Simulation summary

clean Mo(110), surface Mo atom (bonded to H and 10 Mo, and to C and Ru of the adsorbate; 0.1 Å above the adsorbate-free surface's top heavy atom) beside intact adsorbed (benzene)(1,3-cyclohexadiene)ruthenium, coverage 0.89 per nm² by r2SCAN ΔSCF on r2SCAN+rVV10 geometries (remark: its lab check passed, but had no case like this; partly dissociated, with a bond stretched by over 18%) → BE(Mo 3d5/2) relative to the Fermi edge with single-line experimental calibration 227.79 eV, Mo 3d5/2 core-level shift with respect to the substrate line -0.11 eV, initial-state term of ΔE_B(Mo 3d5/2) relative to the substrate line 0.03 eV, final-state (screening) contribution to the Mo 3d5/2 binding energy shift from the substrate line -0.14 eV